Simulation summary

crystal & symmetry & case & method & remark & result \\
\hline
TiO$_{2}$ in non-crystalline form & - & reaction Ti-O + CH3OH → Ti-OCH3 + H-O of one molecule with one Ti-O bond, one scissile bond of 2.08 Å selected for a low-lying transition state, with 5 O around the target Ti and 2 Ti around the leaving O, whose other bond is at 143° to it & r2SCAN+rVV10 & a learned potential made the glass; the attacked bond doesn't fully break & calculated transition-state band gap at Γ 2.93 eV; calculated product-state energy gap of the cell at the Gamma point 2.47 eV \\
Ti$_{3}$SiC$_{2}$ & P6$_{3}$/mmc, hexagonal & substitutional Bi impurity at the Ti site ($\mathrm{Bi_{Ti}}$), lowest-energy inequivalent site & optB86b-vdW on r2SCAN geometries & not checked against measurements & solution energy of Bi relative to bulk Bi and bulk Ti 6.18 eV \\